Calculations on the reaction CHCHCCHCHCHO* → CHCHCCHCHCO* + H* on Rh(100) with rev-vdW-DF2 (remark: not checked against measurements) yield a reaction energy (each species adsorbed separately) of -0.43 eV.

With RPBE//rev-vdW-DF2, we obtain for COOH* → CO$_2$* + H* on Ir(100) (remark: not checked against measurements) a reaction energy (each species adsorbed separately) of 0.50 eV.